Calculated properties

| Crystal | System | Functional | Remark | d_min(Hf–O) [Å] | Maximum bond distance r_max(Hf–O) [Å] | Hf(surface)-F(adsorbate) bond distance [Å] |
|---|---|---|---|---|---|---|
| bare monoclinic HfO2(001) | surface Hf atom (bonded to 4 O, and to F of the adsorbate; 0.8 Å below the adsorbate-free surface's top heavy atom) beside reacted HF (split into F (on Hf) and H (on O)), coverage 0.95 per nm² | r2SCAN+rVV10 | the surface is metastable, as it has a lower form; other products may be lower | 1.92 | 2.21 | 1.95 |